First-principles data

## low-density amorphous structure of InGaZnO4 at 5.24 grams per cubic centimetre, O atom (bonded to 1 In, 1 Ga and 1 Zn at 1.80 to 2.11 Å), quenched, defect-free, sample ID 4
HSE06 on r²SCAN geometries results
remark: such values missed their lab check; a learned potential made the glass
electric quadrupole coupling constant C_Q of the O-17 nucleus: 4.94 MHz